First-principles data

diamond cubic Si in Fd-3m, Au on Si's site next to interstitial O, in its lowest form at each charge
functional: HSE06
lowest of the three principal elastic dipole components, charge -1, Fermi level pinned to the VBM (positive = lattice dilation): -3.0 eV
middle of the three eigenvalues of the elastic dipole P, charge state q = -1, Fermi level pinned at the VBM, P > 0 for expansion: 10.0 eV
elastic dipole tensor, max. principal value (q = -1, E$_F$ at VBM, > 0 for expansion): 17.2 eV

cubic Sc2O3 in Ia-3, F on O's site next to N on O's site, in its lowest form at each charge
functional: r2SCAN
remark: the supercell may bias an open shell's anisotropy; not checked against measurements
lowest of the three principal elastic dipole components, charge -1, Fermi level pinned to the VBM (positive = lattice dilation): 5.7 eV
middle of the three eigenvalues of the elastic dipole P, charge state q = -1, Fermi level pinned at the VBM, P > 0 for expansion: 7.4 eV
elastic dipole tensor, max. principal value (q = -1, E$_F$ at VBM, > 0 for expansion): 9.4 eV